[HSEsol] corundum (Al₂O₃), scandium substitutional on aluminum (Sc_Al), lowest formation energy configuration for each q (remark: not checked against measurements): V_rel (q = 0) = 7.5 Å³, slope of the defect formation energy versus biaxial strain in the (001) plane (tensile positive) for charge state 0 = -219 meV/%, slope of defect formation energy vs. axial tensile strain, uniaxial stress in the [100] direction, q = 0 = -77 meV/%